formula & symmetry & system & method & remark & result \\
\hline
C₁₈H₁₂N₂S₂ & C2 & - & r²SCAN+rVV10 & - & 2p-projected electron count per C site in the occupied bands 2.8; normalized first moment of the occupied C 2p projected density of states about the VBM -4.54 eV; 1s-projected electron count per H site in the occupied bands 0.7; normalized first moment of the occupied H 1s projected density of states about the VBM -5.60 eV; 2p-projected electron count per N site in the occupied bands 3.5; normalized first moment of the occupied N 2p projected density of states about the VBM -3.53 eV \\
BiCdO₂F & P2₁/m & - & r²SCAN+rVV10 & - & computed direct band gap with SOC 3.12 eV \\
FeRh₆Ir & P4/mmm & Ir-193 Mossbauer data & r2SCAN meta-GGA & - & chemical isomer shift of Ir relative to iridium metal 0.78 mm/s \\
RbTiI₃ & P1 & - & r²SCAN+U+rVV10 & - & d(log moment)/d(log volume) 0.12; incompressibility K 14.8 GPa \\
K₃As & P6₃/mmc & - & GW (G0W0@r²SCAN) & - & computed smallest direct band-gap energy Eg,dir 1.03 eV; QP weight at the VBM 0.67; Z_CBM 0.74; computed band gap with SOC 0.98 eV; computed direct band gap with SOC 0.98 eV \\
La₂SbS & R3̄m & - & r²SCAN+rVV10 & - & 5d-projected electron count per La site in the occupied bands 2.0; 4f-projected electron count per La site in the occupied bands 0.2; occupied La 4f band center relative to the Fermi level -2.08 eV; 5s-projected electron count per Sb site in the occupied bands 1.5; occupied Sb 5s band center relative to the Fermi level -9.09 eV; 5p-projected electron count per Sb site in the occupied bands 3.7 \\
Cs₂AgGdBr₆ & Fm3̄m & - & r²SCAN+rVV10 & - & energy above the convex hull 0.0 meV per atom; cohesive energy 3.60 eV per atom; ρ 4.77 g/cm³ \\
Y3RhGa3Sn2 & P-62m & - & r2SCAN meta-GGA & - & ωp 3.04 eV; Fermi velocity vF (rms) 4.70 ×10⁵ m/s; bulk resistivity × electron mean free path 27.5 ×10⁻¹⁶ Ω m²; ħω_p,min 2.93 eV; max. plasma freq. 3.26 eV; resistivity scaling figure of merit ρλ for the best axis 22.3 ×10⁻¹⁶ Ω m² \\
CuPdP₂O₇ & C2/c & - & r²SCAN+U & - & net spin moment 0.09 Bohr magnetons per atom \\
Ba2MnMoO6 & R-3m & - & r²SCAN+U & - & net spin moment 0.00 Bohr magnetons per atom \\
Ca₄AgAu₃ & Pmm2 & - & r2SCAN meta-GGA & - & ωp 4.54 eV; Fermi velocity vF (rms) 5.58 ×10⁵ m/s; bulk resistivity × electron mean free path 15.4 ×10⁻¹⁶ Ω m²; ħω_p,min 3.93 eV; max. plasma freq. 5.42 eV; resistivity scaling figure of merit ρλ for the best axis 11.3 ×10⁻¹⁶ Ω m² \\
Ti6Ir5Pd & C2/m & - & r2SCAN meta-GGA & - & net spin moment 0.00 Bohr magnetons per atom \\
IrP₃O₉ & P1̄ & - & r2SCAN meta-GGA & - & shear elastic modulus 29.7 GPa; Young's modulus (Y) 64.3 GPa; Poisson's coefficient ν 0.08; ρ 3.93 g/cm³; incompressibility K 22.6 GPa; Ranganathan–Ostoja-Starzewski anisotropy index 2.3 \\
AuAlTe & C2/m & - & r²SCAN+rVV10 & - & imaginary part of the dielectric constant due to interband transitions at 3 eV 17; imaginary part of the dielectric constant due to interband transitions at 5 eV 7.6 \\
RbKBe₂Cl₆ & C2/c & - & r²SCAN+rVV10 & - & absolute value of eQV_zz/h at the potassium nucleus 1.31 MHz; position of the highest-frequency peak in the potassium NQR spectrum 0.720 MHz; Vzz at the Be nucleus 0.98 ×10²¹ V/m²; EFG asymmetry parameter η at the Be site 0.06; absolute value of eQV_zz/h at the beryllium nucleus 1.25 MHz; position of the highest-frequency peak in the beryllium NQR spectrum 0.625 MHz \\
Ba₅Zn & P4/mmm & - & r2SCAN meta-GGA & - & average Ba Bader charge 0.29 e; average Zn Bader charge -1.47 e \\
CaAlTaO₅ & P2₁/c & - & r²SCAN shifted to the HSE06 gap & - & refractive index n along [010] at λ = 589 nm 1.90; n (λ = 589 nm, E at 23° to a) 1.91; principal refractive index at 589 nm (axis inclined 52° to c) 1.91 \\
Mg₅Au₄Zn & P4/mmm & - & r2SCAN meta-GGA & - & cell volume per atom 17.5 A^3/atom \\
Zr₃RhPt₂In₂Al & Amm2 & - & r2SCAN meta-GGA & - & real dielectric function ε1(633 nm) 11; imaginary permittivity ε″ at 633 nm 25 \\
Ca3Ni7Cu2 & R-3m & - & r2SCAN meta-GGA & metallic, and in good metals electrons carry most of the heat & ratio of bulk to shear moduli (K/G) 2.24; P-wave velocity VP 5.31 km s⁻¹; shear-wave speed cs 2.81 km s⁻¹; average sound speed v_avg 3.14 km s⁻¹; T_Debye 385 K; minimum phonon thermal conductivity 1.0 W/mK \\
Ba2AgAu3Al4 & P-4m2 & - & r2SCAN meta-GGA & - & Bader volume averaged over Ba sites 25.4 Å³; Bader volume averaged over Ag sites 25.8 Å³; Bader volume averaged over Au sites 34.4 Å³; Bader volume averaged over Al sites 12.1 Å³ \\
BaAt3 & P21/m & - & r²SCAN+rVV10 & - & DOS(EF) 0.12 per eV per atom \\
Mg₂CdZn₂Se₅ & Imm2 & - & r²SCAN+rVV10 & - & bulk modulus K 57 GPa \\
K₃Na₃MgCl₈ & R3̄m & - & r²SCAN+rVV10 & - & energy above the convex hull 35 meV per atom; cohesive energy 3.44 eV per atom; ρ 2.07 g/cm³ \\
Ra2AlCmO5 & P21/m & - & HSE06 hybrid DFT & - & computed band-gap energy 3.85 eV \\
Ti₆Ge₂Sb & P6̄2m & - & r2SCAN meta-GGA & - & real dielectric function ε1(633 nm) -4.8; imaginary permittivity ε″ at 633 nm 16 \\
EuCoOSe & P6₃mc & - & r2SCAN meta-GGA & - & Vzz at the Co nucleus 1.87 ×10²¹ V/m²; EFG asymmetry parameter η at the Co site 0.00; absolute value of eQV_zz/h at the cobalt nucleus 19.0 MHz; position of the highest-frequency peak in the cobalt NQR spectrum 4.07 MHz; Vzz at the O nucleus 3.06 ×10²¹ V/m²; EFG asymmetry parameter η at the O site 0.00 \\
Cs2U3WO12 & C2/m & - & r²SCAN+U & - & E_f -2.98 eV per atom \\
La₂Rh₃AuGe₄ & P4̄m2 & - & r2SCAN meta-GGA & - & real dielectric function ε1(633 nm) -2.4; imaginary permittivity ε″ at 633 nm 11 \\
Ru₂Sb₂O₇ & Fd3̄m & Sb-121 Mossbauer data & r2SCAN meta-GGA & - & Sb Mössbauer isomer shift with respect to InSb -7.36 mm/s; Sb Mössbauer quadrupole coupling constant e²qQ -2.82 mm/s; Vzz at the Sb nucleus 6.42 ×10²¹ V/m²; EFG asymmetry parameter η at the Sb site 0.00 \\
C₄O₂SCl₄ & C2/c & - & r²SCAN+rVV10 & - & ΔE(VB1–VB2) 0.02 eV \\
Li₂NiPdH₆ & Fm3̄m & - & r2SCAN meta-GGA & - & Vzz at the Li nucleus 0.00 ×10²¹ V/m²; Vzz at the Ni nucleus 0.00 ×10²¹ V/m²; Vzz at the Pd nucleus 0.00 ×10²¹ V/m²; Vzz at the H nucleus 1.20 ×10²¹ V/m²; EFG asymmetry parameter η at the H site 0.00; absolute value of eQV_zz/h at the hydrogen nucleus 0.083 MHz \\